Simulation summary

RPBE on rescaled PBEsol geometries predicts that the step along [010] on the (100) surface of Ir (Fm-3m) (unreconstructed, one layer high) (remark: the same calculation in r2SCAN+rVV10 missed its lab check) has a step formation energy per length (extrapolated to an isolated step from terraces 5.8 to 13.4 Å wide) of 100.6 meV/Å.